Ga1 La1 O5 Sr2 (Fmmm, no. 69), n-type conduction
functional: r2SCAN + spin-orbit coupling
absolute Seebeck coefficient S(T = 600 K) at doping level N = 1e+18 cm⁻³: -712 μV K⁻¹
absolute Seebeck coefficient S(T = 600 K) at doping level N = 1e+19 cm⁻³: -514 μV K⁻¹
absolute Seebeck coefficient S(T = 600 K) at doping level N = 1e+20 cm⁻³: -318 μV K⁻¹
absolute Seebeck coefficient S(T = 600 K) at doping level N = 1e+21 cm⁻³: -127 μV K⁻¹

B2 Rh6 Sn5 (P-62m, no. 189), hole carriers
functional: r2SCAN + spin-orbit coupling
remark: The undoped crystal's own electrons and holes change the coefficient by 10 μV/K or more up to 10²¹ per cm³ at 300 K, up to 10²¹ at 600 K and up to 10²¹ at 900 K, and the second set's often at heavier doping and lower temperature too. Those values hang on the overlap, and on giving electrons and holes the same relaxation time. r2SCAN can close a real gap. HSE06 gives these bands no gap
absolute Seebeck coefficient S(T = 600 K) at doping level N = 1e+18 cm⁻³: 3 μV K⁻¹
absolute Seebeck coefficient S(T = 600 K) at doping level N = 1e+19 cm⁻³: 3 μV K⁻¹
absolute Seebeck coefficient S(T = 600 K) at doping level N = 1e+20 cm⁻³: 3 μV K⁻¹
absolute Seebeck coefficient S(T = 600 K) at doping level N = 1e+21 cm⁻³: 7 μV K⁻¹

O6 Pb1 Se2 (P21/c, no. 14), hole carriers
functional: HSE06 + spin-orbit coupling
absolute Seebeck coefficient S(T = 600 K) at doping level N = 1e+18 cm⁻³: 693 μV K⁻¹
absolute Seebeck coefficient S(T = 600 K) at doping level N = 1e+19 cm⁻³: 494 μV K⁻¹
absolute Seebeck coefficient S(T = 600 K) at doping level N = 1e+20 cm⁻³: 298 μV K⁻¹
absolute Seebeck coefficient S(T = 600 K) at doping level N = 1e+21 cm⁻³: 117 μV K⁻¹

Ag1 Cd1 Ga1 Te3 (Cm, no. 8), hole carriers
functional: r2SCAN + spin-orbit coupling
remark: The undoped crystal's own electrons and holes change the coefficient by 10 μV/K or more up to 10¹⁹ per cm³ at 600 K and up to 10¹⁹ at 900 K, and the second set's often at heavier doping and lower temperature too. Those values, of which some even have their sign reversed, hang on the gap, and on giving electrons and holes the same relaxation time. r2SCAN usually makes a gap too narrow. HSE06 gives these bands a gap of 0.61 eV
absolute Seebeck coefficient S(T = 600 K) at doping level N = 1e+18 cm⁻³: 27 μV K⁻¹
absolute Seebeck coefficient S(T = 600 K) at doping level N = 1e+19 cm⁻³: 321 μV K⁻¹
absolute Seebeck coefficient S(T = 600 K) at doping level N = 1e+20 cm⁻³: 176 μV K⁻¹
absolute Seebeck coefficient S(T = 600 K) at doping level N = 1e+21 cm⁻³: 48 μV K⁻¹

CdCl2-type NiO2, hole carriers
functional: r2SCAN+U + spin-orbit coupling
remark: The undoped crystal's own electrons and holes change the coefficient by 10 μV/K or more up to 10¹⁸ per cm³ at 900 K, and the second set's often at heavier doping and lower temperature too. Those values hang on the gap, and on giving electrons and holes the same relaxation time. HSE06 gives these bands a gap of 2.56 eV
absolute Seebeck coefficient S(T = 600 K) at doping level N = 1e+18 cm⁻³: 850 μV K⁻¹
absolute Seebeck coefficient S(T = 600 K) at doping level N = 1e+19 cm⁻³: 652 μV K⁻¹
absolute Seebeck coefficient S(T = 600 K) at doping level N = 1e+20 cm⁻³: 454 μV K⁻¹
absolute Seebeck coefficient S(T = 600 K) at doping level N = 1e+21 cm⁻³: 256 μV K⁻¹

Ba1 F6 Te1 (Fdd2, no. 43), hole carriers
functional: r2SCAN + spin-orbit coupling
remark: The holes are so heavy that they may hop rather than move in bands, which the calculation assumes
absolute Seebeck coefficient S(T = 600 K) at doping level N = 1e+18 cm⁻³: 815 μV K⁻¹
absolute Seebeck coefficient S(T = 600 K) at doping level N = 1e+19 cm⁻³: 617 μV K⁻¹
absolute Seebeck coefficient S(T = 600 K) at doping level N = 1e+20 cm⁻³: 418 μV K⁻¹
absolute Seebeck coefficient S(T = 600 K) at doping level N = 1e+21 cm⁻³: 218 μV K⁻¹

AgC3N2H6S (P-1, no. 2), n-type conduction
functional: HSE06 + spin-orbit coupling
absolute Seebeck coefficient S(T = 600 K) at doping level N = 1e+18 cm⁻³: -620 μV K⁻¹
absolute Seebeck coefficient S(T = 600 K) at doping level N = 1e+19 cm⁻³: -423 μV K⁻¹
absolute Seebeck coefficient S(T = 600 K) at doping level N = 1e+20 cm⁻³: -230 μV K⁻¹
absolute Seebeck coefficient S(T = 600 K) at doping level N = 1e+21 cm⁻³: -69 μV K⁻¹

Br3 Nb1 O1 (P-421m, no. 113), n-type conduction
functional: HSE06 + spin-orbit coupling
remark: The electrons are so heavy that they may hop rather than move in bands, which the calculation assumes
absolute Seebeck coefficient S(T = 600 K) at doping level N = 1e+18 cm⁻³: -744 μV K⁻¹
absolute Seebeck coefficient S(T = 600 K) at doping level N = 1e+19 cm⁻³: -546 μV K⁻¹
absolute Seebeck coefficient S(T = 600 K) at doping level N = 1e+20 cm⁻³: -349 μV K⁻¹
absolute Seebeck coefficient S(T = 600 K) at doping level N = 1e+21 cm⁻³: -160 μV K⁻¹

Hg2CdTe2Se (Cmc21), electrons
functional: HSE06 + spin-orbit coupling
absolute Seebeck coefficient S(T = 600 K) at doping level N = 1e+18 cm⁻³: -171 μV K⁻¹
absolute Seebeck coefficient S(T = 600 K) at doping level N = 1e+19 cm⁻³: -74 μV K⁻¹

As1 Be2 Ge2 P3 (C2, no. 5), n-type conduction
functional: HSE06 + spin-orbit coupling
absolute Seebeck coefficient S(T = 600 K) at doping level N = 1e+18 cm⁻³: -547 μV K⁻¹
absolute Seebeck coefficient S(T = 600 K) at doping level N = 1e+19 cm⁻³: -352 μV K⁻¹
absolute Seebeck coefficient S(T = 600 K) at doping level N = 1e+20 cm⁻³: -177 μV K⁻¹
absolute Seebeck coefficient S(T = 600 K) at doping level N = 1e+21 cm⁻³: -74 μV K⁻¹

GaAl7N8 (Cm), holes
functional: HSE06 + spin-orbit coupling
absolute Seebeck coefficient S(T = 600 K) at doping level N = 1e+18 cm⁻³: 664 μV K⁻¹
absolute Seebeck coefficient S(T = 600 K) at doping level N = 1e+19 cm⁻³: 467 μV K⁻¹
absolute Seebeck coefficient S(T = 600 K) at doping level N = 1e+20 cm⁻³: 277 μV K⁻¹
absolute Seebeck coefficient S(T = 600 K) at doping level N = 1e+21 cm⁻³: 142 μV K⁻¹

LuBiO4 (P2/c), electrons
functional: HSE06 + spin-orbit coupling
absolute Seebeck coefficient S(T = 600 K) at doping level N = 1e+18 cm⁻³: -454 μV K⁻¹
absolute Seebeck coefficient S(T = 600 K) at doping level N = 1e+19 cm⁻³: -260 μV K⁻¹
absolute Seebeck coefficient S(T = 600 K) at doping level N = 1e+20 cm⁻³: -100 μV K⁻¹

F7 Sr1 Ta1 (P21/m, no. 11), hole carriers
functional: HSE06 + spin-orbit coupling
remark: The holes are so heavy that they may hop rather than move in bands, which the calculation assumes
absolute Seebeck coefficient S(T = 600 K) at doping level N = 1e+18 cm⁻³: 809 μV K⁻¹
absolute Seebeck coefficient S(T = 600 K) at doping level N = 1e+19 cm⁻³: 611 μV K⁻¹
absolute Seebeck coefficient S(T = 600 K) at doping level N = 1e+20 cm⁻³: 414 μV K⁻¹
absolute Seebeck coefficient S(T = 600 K) at doping level N = 1e+21 cm⁻³: 224 μV K⁻¹

LiBrO4·3H2O (P63mc, no. 186), n-type conduction
functional: r2SCAN + spin-orbit coupling
absolute Seebeck coefficient S(T = 600 K) at doping level N = 1e+18 cm⁻³: -574 μV K⁻¹
absolute Seebeck coefficient S(T = 600 K) at doping level N = 1e+19 cm⁻³: -377 μV K⁻¹
absolute Seebeck coefficient S(T = 600 K) at doping level N = 1e+20 cm⁻³: -190 μV K⁻¹
absolute Seebeck coefficient S(T = 600 K) at doping level N = 1e+21 cm⁻³: -53 μV K⁻¹

Ag2 Ba1 Se1 Si1 Te3 (P1, no. 1), n-type conduction
functional: HSE06 + spin-orbit coupling
absolute Seebeck coefficient S(T = 600 K) at doping level N = 1e+18 cm⁻³: -452 μV K⁻¹
absolute Seebeck coefficient S(T = 600 K) at doping level N = 1e+19 cm⁻³: -267 μV K⁻¹
absolute Seebeck coefficient S(T = 600 K) at doping level N = 1e+20 cm⁻³: -103 μV K⁻¹

Ba2 Mg1 S3 (Pnma, no. 62), hole carriers
functional: HSE06 + spin-orbit coupling
absolute Seebeck coefficient S(T = 600 K) at doping level N = 1e+18 cm⁻³: 650 μV K⁻¹
absolute Seebeck coefficient S(T = 600 K) at doping level N = 1e+19 cm⁻³: 452 μV K⁻¹
absolute Seebeck coefficient S(T = 600 K) at doping level N = 1e+20 cm⁻³: 262 μV K⁻¹
absolute Seebeck coefficient S(T = 600 K) at doping level N = 1e+21 cm⁻³: 106 μV K⁻¹

Se3 Si2 Te1 (Cm, no. 8), hole carriers
functional: HSE06 + spin-orbit coupling
absolute Seebeck coefficient S(T = 600 K) at doping level N = 1e+18 cm⁻³: 700 μV K⁻¹
absolute Seebeck coefficient S(T = 600 K) at doping level N = 1e+19 cm⁻³: 501 μV K⁻¹
absolute Seebeck coefficient S(T = 600 K) at doping level N = 1e+20 cm⁻³: 305 μV K⁻¹
absolute Seebeck coefficient S(T = 600 K) at doping level N = 1e+21 cm⁻³: 120 μV K⁻¹

Ti3SnO7 (P21/m), holes
functional: r2SCAN + spin-orbit coupling
absolute Seebeck coefficient S(T = 600 K) at doping level N = 1e+18 cm⁻³: 753 μV K⁻¹
absolute Seebeck coefficient S(T = 600 K) at doping level N = 1e+19 cm⁻³: 554 μV K⁻¹
absolute Seebeck coefficient S(T = 600 K) at doping level N = 1e+20 cm⁻³: 356 μV K⁻¹
absolute Seebeck coefficient S(T = 600 K) at doping level N = 1e+21 cm⁻³: 160 μV K⁻¹

Ag2 Al2 Se1 Te3 (C2, no. 5), n-type conduction
functional: r2SCAN + spin-orbit coupling
absolute Seebeck coefficient S(T = 600 K) at doping level N = 1e+18 cm⁻³: -348 μV K⁻¹
absolute Seebeck coefficient S(T = 600 K) at doping level N = 1e+19 cm⁻³: -167 μV K⁻¹
absolute Seebeck coefficient S(T = 600 K) at doping level N = 1e+20 cm⁻³: -61 μV K⁻¹

Al1 C1 O1 Sc1 (R-3m, no. 166), hole carriers
functional: HSE06 + spin-orbit coupling
absolute Seebeck coefficient S(T = 600 K) at doping level N = 1e+18 cm⁻³: 609 μV K⁻¹
absolute Seebeck coefficient S(T = 600 K) at doping level N = 1e+19 cm⁻³: 411 μV K⁻¹
absolute Seebeck coefficient S(T = 600 K) at doping level N = 1e+20 cm⁻³: 213 μV K⁻¹
absolute Seebeck coefficient S(T = 600 K) at doping level N = 1e+21 cm⁻³: 45 μV K⁻¹

H6 Na3 Rh1 (Pnma, no. 62), n-type conduction
functional: r2SCAN + spin-orbit coupling
absolute Seebeck coefficient S(T = 600 K) at doping level N = 1e+18 cm⁻³: -598 μV K⁻¹
absolute Seebeck coefficient S(T = 600 K) at doping level N = 1e+19 cm⁻³: -400 μV K⁻¹
absolute Seebeck coefficient S(T = 600 K) at doping level N = 1e+20 cm⁻³: -211 μV K⁻¹
absolute Seebeck coefficient S(T = 600 K) at doping level N = 1e+21 cm⁻³: -68 μV K⁻¹

γ-Zn3(PO4)2 (P21/c), holes
functional: r2SCAN + spin-orbit coupling
absolute Seebeck coefficient S(T = 600 K) at doping level N = 1e+18 cm⁻³: 741 μV K⁻¹
absolute Seebeck coefficient S(T = 600 K) at doping level N = 1e+19 cm⁻³: 542 μV K⁻¹
absolute Seebeck coefficient S(T = 600 K) at doping level N = 1e+20 cm⁻³: 346 μV K⁻¹
absolute Seebeck coefficient S(T = 600 K) at doping level N = 1e+21 cm⁻³: 159 μV K⁻¹

O5 Ta1 V1 (P4/n, no. 85), hole carriers
functional: HSE06 + spin-orbit coupling
absolute Seebeck coefficient S(T = 600 K) at doping level N = 1e+18 cm⁻³: 799 μV K⁻¹
absolute Seebeck coefficient S(T = 600 K) at doping level N = 1e+19 cm⁻³: 601 μV K⁻¹
absolute Seebeck coefficient S(T = 600 K) at doping level N = 1e+20 cm⁻³: 402 μV K⁻¹
absolute Seebeck coefficient S(T = 600 K) at doping level N = 1e+21 cm⁻³: 205 μV K⁻¹

Cu1 Na5 O2 S1 (P4/mmm, no. 123), n-type conduction
functional: r2SCAN + spin-orbit coupling
absolute Seebeck coefficient S(T = 600 K) at doping level N = 1e+18 cm⁻³: -542 μV K⁻¹
absolute Seebeck coefficient S(T = 600 K) at doping level N = 1e+19 cm⁻³: -346 μV K⁻¹
absolute Seebeck coefficient S(T = 600 K) at doping level N = 1e+20 cm⁻³: -174 μV K⁻¹
absolute Seebeck coefficient S(T = 600 K) at doping level N = 1e+21 cm⁻³: -95 μV K⁻¹